{"compound": "HgF2", "space_group": "Pnma", "method": "HSE06 hybrid DFT", "distance from fluorine to the furthest atom in its first coordination sphere [angstrom]": 2.508}
{"compound": "Ti2ZrZn3", "space_group": "P4/mmm", "method": "AM05", "remark": "doubtful: it includes the strain energy of another functional's geometry", "E_form [eV atom⁻¹]": -0.22}
{"compound": "monoclinic Pd2Cl5F3", "space_group": "Cm", "method": "r2SCAN meta-GGA", "calculated minimum direct energy gap [eV]": 0.401}
{"compound": "monoclinic ordered K0.25Na0.25Li0.5BeP", "space_group": "C2/m", "method": "r2SCAN+rVV10", "conduction-band effective mass [m_0]": 0.45}
{"compound": "monoclinic ScSbSe3", "space_group": "P2_1/m", "method": "DFT-LDA", "remark": "doubtful: it relaxed to a cell whose proportions differ from the given one's by over 8%", "average volume per atom [Å³ per atom]": 25.3}
{"compound": "monoclinic ordered In0.5Ga0.5As", "space_group": "Cm", "system": "using the InGaSb2 cell parameters", "method": "r2SCAN meta-GGA", "remark": "without LO-TO splitting", "highest phonon wavenumber at q = 0 (without LO–TO splitting) [1/cm]": 188}
{"compound": "orthorhombic InGa6As5Sb2", "space_group": "Imm2", "system": "at p = 3 GPa", "method": "PET-OMat-S (machine-learned potential)", "min. optical phonon freq. at Γ (imag. as negative) [1/cm]": 27.85}
{"compound": "B2 VRu", "space_group": "Pm-3m", "system": "+3% biaxial strain parallel to (110), zero out-of-plane strain", "method": "rev-vdW-DF2", "DOS within ~0.2 eV of EF [states/eV per atom]": 1.897, "average Fermi velocity [10⁵ m/s]": 2.637, "strain energy per atom [meV/atom]": 39.72, "average in-plane normal stress (+ tensile, − compressive) [GPa]": 14.96}
{"compound": "SrMgNBr", "space_group": "R-3m", "method": "r2SCAN+D3(BJ)", "conduction-band effective mass [m_0]": 0.25}
{"compound": "tetragonal intermetallic Zr5NbAu2", "space_group": "P-4m2", "method": "BEEF-vdW", "DOS within ~0.2 eV of EF [states/eV per atom]": 0.977}
{"compound": "monoclinic WMo2STe3Se2", "space_group": "Cm", "system": "(001)-plane biaxial strain: +3%", "method": "r2SCAN+rVV10", "distance from molybdenum to the furthest atom in its first coordination sphere [angstrom]": 2.741, "lattice strain perpendicular to the (001) planes [%]": -2.147}
{"compound": "MgZn3Se3Te", "space_group": "P3m1", "system": "+1% biaxial strain in the (11-20) plane", "method": "GGA-PBEsol", "min. optical phonon freq. at Γ (imag. as negative) [1/cm]": 37.64}
{"compound": "chalcopyrite copper indium telluride", "system": "-1.5% biaxial strain parallel to (110), zero out-of-plane strain", "experimental value": "unstrained CuInTe2 (chalcopyrite, I-42d): band gap = 0.95 eV (298 K)", "method": "PBEsol+D3", "calculated electronic band gap [eV]": 0.24}
{"compound": "tetragonal intermetallic Ta3TiRh4", "space_group": "I4/mmm", "method": "HSE06 hybrid DFT", "remark": "without LO-TO splitting", "highest phonon wavenumber at q = 0 (without LO–TO splitting) [1/cm]": 256}
{"compound": "tetragonal intermetallic Ta2WNi", "space_group": "P4/mmm", "method": "HSE06 hybrid DFT", "min. optical phonon freq. at Γ (imag. as negative) [1/cm]": 84.85}
{"compound": "BiAsOS2", "space_group": "Ima2", "method": "SevenNet-0 (machine-learned potential)", "remark": "without LO-TO splitting", "highest phonon wavenumber at q = 0 (without LO–TO splitting) [1/cm]": 451}
{"compound": "W2AuPd3", "space_group": "Pmm2", "system": "+2.4% uniaxial strain along [001]", "method": "r2SCAN meta-GGA", "distance from palladium to the furthest atom in its first coordination sphere [angstrom]": 2.960, "average strain perpendicular to the loading direction [%]": -0.668}
{"compound": "monoclinic titanium tin platinum selenide TiSnPtSe6", "space_group": "Cm", "method": "HSE06+D3(BJ)", "remark": "doubtful", "conduction-band effective mass [m_0]": 0.47}
{"compound": "tetragonal beryllium zinc cadmium selenide BeZn2CdSe4", "space_group": "P-42m", "method": "HSE06 hybrid DFT", "remark": "doubtful: it includes the strain energy of another functional's geometry", "ΔH_mix relative to BeZn3Se4 (P-43m) and BeCd3Se4 (P-43m) [meV/atom]": 14.50}
{"compound": "hexagonal ordered Ta0.5Nb0.5C", "space_group": "P-6m2", "method": "MACE-MPA-0 (machine-learned potential)", "remark": "without LO-TO splitting", "highest phonon wavenumber at q = 0 (without LO–TO splitting) [1/cm]": 479}
{"compound": "tetragonal intermetallic Hf2Ag", "space_group": "I4/mmm", "method": "LAK", "E_form [eV atom⁻¹]": -0.01}
{"compound": "Si3Ge", "space_group": "Fm-3m", "method": "HSE06 hybrid DFT", "E_form [eV atom⁻¹]": 0.65}
{"compound": "fluorite-type nickel disilicide", "system": "-2.25% biaxial strain parallel to (110), zero out-of-plane strain", "experimental value": "unstrained NiSi2 (Fm-3m): resistivity = 50 μΩ cm (approximate)", "method": "r2SCAN meta-GGA", "intrinsic resistivity at 300 K [μΩ·cm]": 11.0}
{"compound": "InAlBi2", "space_group": "Pmmn", "method": "GGA-PBEsol", "theoretical density [g/cm³]": 8.587, "average distance from each atom to its closest neighbor [angstrom]": 3.022, "a [angstrom]": 3.278, "cell length b [angstrom]": 6.013, "c [angstrom]": 10.98, "average distance from the Bi site to its 8 nearest neighbors [angstrom]": 3.174}